{"formula": "monoclinic PtSi4TiZr2", "sg": "No. 6", "case": "+1% biaxial strain parallel to (001)", "xc": "r2SCAN", "remark": "doubtful", "mean in-plane stress σ∥ (positive = tensile) [GPa]": 0.363}
{"formula": "tetragonal Al10Co2Cu2Ir", "sg": "No. 99", "case": "+2% biaxial strain parallel to (001)", "xc": "PBEsol", "remark": "doubtful", "mean in-plane stress σ∥ (positive = tensile) [GPa]": 3.945}
{"formula": "cuprite Cu2O", "case": "+3% biaxial strain parallel to (001)", "xc": "PBE", "remark": "doubtful", "mean in-plane stress σ∥ (positive = tensile) [GPa]": 1.472}
{"formula": "monoclinic BaO6PbZr2", "sg": "No. 8", "case": "-2.25% biaxial strain parallel to (100), zero out-of-plane strain", "xc": "PBEsol", "mean in-plane stress σ∥ (positive = tensile) [GPa]": -8.899}
{"formula": "monoclinic GeMg2O6Si", "sg": "No. 9", "case": "+1.2% biaxial strain parallel to (010)", "xc": "rigid-ion Morse (force field)", "mean in-plane stress σ∥ (positive = tensile) [GPa]": 2.146}
{"formula": "Ge3Si3N8", "sg": "R3", "case": "-2.4% biaxial strain in the (10-10) plane", "xc": "PBEsol", "mean in-plane stress σ∥ (positive = tensile) [GPa]": -11.01}
{"formula": "fluorite-type CoSi2", "sg": "No. 225", "case": "+2.4% biaxial strain parallel to (001)", "xc": "PW91", "remark": "doubtful", "mean in-plane stress σ∥ (positive = tensile) [GPa]": 4.737}
{"formula": "orthorhombic AlGa3In2Sb6", "sg": "No. 25", "case": "+2.4% biaxial strain parallel to (100)", "xc": "PBEsol", "mean in-plane stress σ∥ (positive = tensile) [GPa]": 2.153}
{"formula": "chalcopyrite CuGaS2", "case": "+2.4% biaxial strain parallel to (100)", "xc": "r2SCAN", "mean in-plane stress σ∥ (positive = tensile) [GPa]": 2.397}
{"formula": "monoclinic ordered In0.5Ga0.5As", "sg": "No. 8", "case": "-3% biaxial strain parallel to (001)", "xc": "PBEsol", "mean in-plane stress σ∥ (positive = tensile) [GPa]": -3.952}
{"formula": "monoclinic Cu5Ni", "sg": "No. 12", "case": "+2% biaxial strain parallel to (001), zero out-of-plane strain", "xc": "PBEsol", "remark": "doubtful", "mean in-plane stress σ∥ (positive = tensile) [GPa]": 7.595}
{"formula": "hexagonal CaCu5", "sg": "No. 191", "case": "+1% biaxial strain parallel to (11-20), zero out-of-plane strain", "xc": "PBEsol", "remark": "doubtful", "mean in-plane stress σ∥ (positive = tensile) [GPa]": 2.452}